First-principles data

## Zn on Al's site near the interface of amorphous Al2O3 on amorphous InGa3Zn2O8, 1.3 Å into the amorphous Al2O3 from interface 2, at a site bonded to 4 O
HSE06 results
remark: one site in one model; shallow levels aren't counted; a charge may be bound only by the small cell
stable charge with the Fermi level at the VBM of amorphous InGa3Zn2O8: 1 e
stable charge with the Fermi level at the CBM of amorphous InGa3Zn2O8: -1 e